freestanding anatase (I41/amd) TiO$_2$ (101) slab with 6 cation layers, 2×1 in-plane supercell, bare slab, 1 Ca replacing Ti plus 1 O vacancy in a 39 Å² cell, dopants in the topmost cation layer; r²SCAN+rVV10 (remark: not checked against measurements); solution energy (taking up rock-salt CaO and giving off rutile TiO2): 0.326 eV per Ca; change on doping in the vacuum-level step (face near the dopants minus far face): -1.49 eV